1. NH<sub>2</sub>/H-terminated GaN(10-10) (NH<sub>2</sub> on every top Ga, H on every top N) with 6.1 NH<sub>2</sub> nm⁻² exchanged for F, 0.99 nm² supercell: rev-vdW-DF2//r²SCAN+rVV10 modification-induced vacuum level shift, measured against the potential deep inside the slab 2.57 eV
2. α-quartz SiO2(10-10) with 7.6 vicinal silanols per nm², after replacing 7.6 OH per nm² by F, 1.31 nm² supercell: rev-vdW-DF2//r²SCAN+rVV10 modification-induced vacuum level shift, measured against the potential deep inside the slab 0.86 eV
3. Ge(111) bearing one H per top Ge atom, following adsorption of 0.8 HCl per nm², 1.25 nm² supercell: RPBE//r²SCAN+rVV10 (remark: a rebuilt layer, which a real surface needn't reach; r2SCAN+rVV10 missed its lab check on level shifts) modification-induced vacuum level shift, measured against the potential deep inside the slab 0.50 eV
4. Br-terminated Si(100)-(2×1), one Br per dimer atom, after substituting F for 0.8 Br per nm², 1.18 nm² supercell: RPBE//r²SCAN+rVV10 (remark: r2SCAN+rVV10 missed its lab check on level shifts) modification-induced vacuum level shift, measured against the potential deep inside the slab 0.08 eV
5. rearranged form of fluorinated α-Al2O3(1-102), with terminal F and bridging F, after replacing 0.8 O per nm² by 2 F each, 1.22 nm² supercell: RPBE//r²SCAN+rVV10 (remark: a rebuilt layer, which a real surface needn't reach) modification-induced vacuum level shift, measured against the potential deep inside the slab 0.90 eV
6. β-Si<sub>3</sub>N<sub>4</sub>(10-10) after N → 3 Br substitution at 4.5 sites/nm² on the clean surface, 1.32 nm² supercell: HSE06//r²SCAN+rVV10 (remark: a rebuilt layer, which a real surface needn't reach) modification-induced vacuum level shift, measured against the potential deep inside the slab -0.07 eV
7. AlN(0001) with 3 F per 4 outermost Al atoms, after adsorbing 2.0 HF per nm², 1.00 nm² supercell: r²SCAN+rVV10 (remark: a rebuilt layer, which a real surface needn't reach; the polar slab has an unscreened field) modification-induced vacuum level shift, measured against the potential deep inside the slab 0.12 eV
8. H-capped 4H-SiC(000-1) with 9.2 H per nm² swapped for Br (one H on every top C before exchange), 0.98 nm² supercell: RPBE//r²SCAN+rVV10 (remark: a rebuilt layer, which a real surface needn't reach; on the hexagonally stacked one of this polytype's two terraces; r2SCAN+rVV10 missed its lab check on level shifts) modification-induced vacuum level shift, measured against the potential deep inside the slab 2.24 eV